Calculated properties

DFT (LDA) gives Hf3PtS3Se5 [P3m1] (remark: doubtful: the gap is so narrow that the bands may be inverted) a hole eff. mass (directional harmonic avg.) of 0.252 m_e. PBEsol+D3 predicts that Cs3Au3P2 [R-3m] has a hole eff. mass (directional harmonic avg.) of 0.789 m_e. DFT (r2SCAN) gives BeMg2ZnS4 [P-42m] a hole eff. mass (directional harmonic avg.) of 0.649 m_e, a maximum zone-centre vibrational frequency of the computational cell of 475.3 cm-1 and a formation energy referenced to the P-43m phases of BeZn3S4 and BeMg3S4 of 8.238 meV/atom. LAK predicts that Li6AgAuO2 [P-6m2] has a hole eff. mass (directional harmonic avg.) of 0.189 m_e. DFT (LDA) gives ordered Si2.5Ge0.5C2 [I-4] (remark: doubtful) a hole eff. mass (directional harmonic avg.) of 0.708 m_e. DFT (r2SCAN) gives Ba2Pb3SnS6 [C2] (remark: doubtful) a hole eff. mass (directional harmonic avg.) of 0.488 m_e. DFT (r2SCAN) predicts that Cs4KNaAt6 [C2/m] (remark: doubtful) has a hole eff. mass (directional harmonic avg.) of 1.355 m_e. DFT (r2SCAN) gives ordered Ni2Sn0.5Si0.5O4 [F-43m] (remark: doubtful) a hole eff. mass (directional harmonic avg.) of 1.757 m_e. vdW-DF2 gives Rb2HgSe [Fm-3m] (remark: doubtful) a hole eff. mass (directional harmonic avg.) of 0.937 m_e. WC gives TiSiC2 [P3m1] a hole eff. mass (directional harmonic avg.) of 0.338 m_e. DFT (LDA) gives KAgF6 [R-3m] a hole eff. mass (directional harmonic avg.) of 3.586 m_e, a Hill-averaged shear modulus GH of 11.51 GPa, a VRH-averaged elastic modulus E of 30.84 GPa, a C11 of 54.18 GPa and a C12 of 27.05 GPa. TASK gives LiNa2BN2 [I4/mmm] (remark: doubtful) a hole eff. mass (directional harmonic avg.) of 3.060 m_e.